amorphous InGaZnO4 of low density (4.75 g/cm³), O atom (bonded to 3 In and 1 Zn; 3.89 Å from the defect) at an O vacancy holding one H (charge -1; as H on metal; the missing O was bonded to 1 In, 1 Ga and 2 Zn; nearest metals Zn at 1.7 Å, Ga at 2.0 Å, Zn at 2.3 Å, In at 2.5 Å and Zn at 3.2 Å)
functional: r²SCAN
remark: such values missed their lab check; a learned potential made the glass; it may ionize in a larger cell; metals trap two of the electrons, and in HSE06 such forms are almost never as stable as charge +1
C_Q(¹⁷O): 3.94 MHz
asymmetry parameter of the nuclear quadrupole interaction: 0.86